DFT results

| compound | system | functional | d(Al–F) for the bond formed by the reaction [Å] | MBO of the Al–F bond that forms in the reaction |
|---|---|---|---|---|
| reactant-side complex (gas-phase ligand exchange, ReF6 + AlH(CH3)2 → ReHF5 + Al(CH3)2F) | multiplicity: doublet | ωB97X-D3(BJ) | 2.19 | 0.17 |